DFT results

According to r2SCAN, Sn substituting for Ir at the Σ5 (310)[001] symmetric tilt grain boundary in CsCl-type IrAl (substituting on the most compressed Ir site, one solute atom per 0.85 nm²) (remark: not checked against measurements) has an energy change on moving the solute from a substitutional site in bulk IrAl to the segregation site of -0.79 eV.